Calculated properties

AgCdTe4 (space group P21/c, no. 14)
functional: r²SCAN
mass density: 6.71 g/cc
energy above the lowest-energy combination of other phases: 45 meV atom⁻¹
E_coh per atom: 2.34 eV/atom
density of states at the Fermi level: 0.37 per eV per atom

NdMg4Ga2 (space group Cmmm, no. 65), (131) face
functional: r²SCAN
work function Φ: 3.90 eV

Sc4HfN4 (space group R-3m, no. 166)
functional: r²SCAN
net spin moment: 0.00 Bohr magnetons per atom

Sr2TaNb4O9 (space group P4/mmm, no. 123)
functional: r2SCAN, from the Fermi surface
average plasma frequency: 3.03 eV